PBEsol predicts that the (110) face of Al2Co2NiPt (P4mm) (7.9 Å thick film) has a net spin moment of 0.25 Bohr magnetons per atom.

r2SCAN gives Hf substituting for Nb (next to 7 Mo and 1 Nb) in Nb9Mo7 (Pm-3m) (1 in 18) a substitution energy E_sub of 0.37 eV.